Simulation summary

crystal & space group & theory & remark & excess enthalpy over a mechanical mixture of R-3 RbLi$_{2}$InCl$_{6}$ and R-3 RbLi$_{2}$InBr$_{6}$ [meV atom⁻¹] \\
\hline
RbLi2InBr4Cl2 & P-1 & DFT-LDA & doubtful: it includes the strain energy of another functional's geometry & -0.344 \\
RbLi2InBrCl5 & P1 & DFT-LDA & doubtful: it includes the strain energy of another functional's geometry & 0.141 \\